Computed values

formula	space group	case	functional	minimum S-Ni distance [Å]	S offset from the closest perfect-lattice Si position (a vacancy) [Å]
Ni₂Si	Pnma, #62	sulfur trapped by the nickel vacancy, lowest-energy Ni site, S coordinated by 8 Ni, one Si atom moved from its own sublattice to the Ni sublattice	r²SCAN	2.12	0.30